Computed values

DFT (LDA) run on AlRhCo2 (Pmmm) finished: net magnetic moment = 0.00 μB/atom
SevenNet-0 (machine-learned potential) run on ordered In₀.₂Ga₀.₈P₀.₂Sb₀.₈ (Cm), (010) surface plane, 4.3 Å thick finished: surface energy = 0.29 J/m2
HSE06@PBE run on SnGeSiN₄ (Cc) finished: computed widest gap near the Fermi level = 2.948 eV, computed gap between filled and empty levels = 2.948 eV
PET-OMat-S (machine-learned potential) run on Ga2AlAs3 (Cm), neutral Li interstitial, under -1% of biaxial strain in the (001) plane, 30-atom cell, from the pure elements finished: formation energy = -0.21 eV